Formula; Symmetry; Functional; Result
Cs2Te5; C2/m; PET-OMat-S (machine-learned potential); "Voigt–Reuss–Hill shear modulus 4.96 GPa; VRH Young's modulus 12.72 GPa; Hill-averaged Poisson ratio 0.282; isotropic aggregate VP 1.852 km s⁻¹; aggregate shear-wave velocity VS 1.021 km s⁻¹; elastic-constant Debye temperature TD 95.20 K"
Pt5ScP; P4/mmm, tetragonal; PET-OMat-S (machine-learned potential); "Voigt–Reuss–Hill shear modulus 70.87 GPa; VRH Young's modulus 190.2 GPa; C11 277.0 GPa; C12 173.4 GPa; C13 147.6 GPa; C33 314.9 GPa"
Ag2SiS3; Cc; PBEsol; "Voigt–Reuss–Hill shear modulus 16.65 GPa; VRH Young's modulus 45.97 GPa; Hill-averaged Poisson ratio 0.380; isotropic aggregate VP 4.325 km s⁻¹; aggregate shear-wave velocity VS 1.902 km s⁻¹"
RbNa2H3; Immm; LDA; "Voigt–Reuss–Hill shear modulus 14.80 GPa; VRH Young's modulus 36.02 GPa; Hill-averaged Poisson ratio 0.217; isotropic aggregate VP 4.284 km s⁻¹; aggregate shear-wave velocity VS 2.576 km s⁻¹"
Ga2TeSe; P4mm, tetragonal; MACE-MPA-0 (machine-learned potential); "Voigt–Reuss–Hill shear modulus 18.79 GPa; VRH Young's modulus 48.54 GPa; C11 99.85 GPa; C12 47.84 GPa; C13 19.84 GPa; C33 35.39 GPa"
RhRbS2; R-3m, rhombohedral; PBEsol; "Voigt–Reuss–Hill shear modulus 39.29 GPa; VRH Young's modulus 99.83 GPa; C11 154.3 GPa; C12 47.41 GPa; C13 43.67 GPa"
ZnBa2O2Cl2; C2/m, monoclinic; HISS+SOC; "Voigt–Reuss–Hill shear modulus 19.08 GPa; VRH Young's modulus 49.47 GPa; Hill-averaged Poisson ratio 0.296; isotropic aggregate VP 3.811 km s⁻¹; aggregate shear-wave velocity VS 2.051 km s⁻¹; elastic-constant Debye temperature TD 239.1 K"
BiZn3I3; Pm, monoclinic; PBEsol; "Voigt–Reuss–Hill shear modulus 9.28 GPa; VRH Young's modulus 23.67 GPa; Hill-averaged Poisson ratio 0.275; isotropic aggregate VP 2.355 km s⁻¹; aggregate shear-wave velocity VS 1.311 km s⁻¹"
In2Ru; Fddd, orthorhombic; PET-OMAD-S (machine-learned potential); "Voigt–Reuss–Hill shear modulus 46.47 GPa; VRH Young's modulus 124.6 GPa; Hill-averaged Poisson ratio 0.340; isotropic aggregate VP 4.343 km s⁻¹; aggregate shear-wave velocity VS 2.136 km s⁻¹; elastic-constant Debye temperature TD 272.6 K"
CuGdO2; P63/mmc, hexagonal; r2SCAN; "Voigt–Reuss–Hill shear modulus 32.14 GPa; VRH Young's modulus 88.72 GPa; C11 181.6 GPa; C12 69.91 GPa; C13 91.99 GPa; C33 264.6 GPa"
GaCuPt2; Cmmm, orthorhombic; PET-MAD-S 1.6 (machine-learned potential); "Voigt–Reuss–Hill shear modulus 71.60 GPa; VRH Young's modulus 190.5 GPa; Hill-averaged Poisson ratio 0.330; isotropic aggregate VP 4.262 km s⁻¹; aggregate shear-wave velocity VS 2.145 km s⁻¹; elastic-constant Debye temperature TD 297.4 K"
PbRuTaLi; F-43m, cubic; PET-OMat-S (machine-learned potential); "Voigt–Reuss–Hill shear modulus 57.82 GPa; VRH Young's modulus 153.3 GPa; C11 203.2 GPa; C12 118.2 GPa; C44 71.11 GPa; Hill-averaged Poisson ratio 0.326"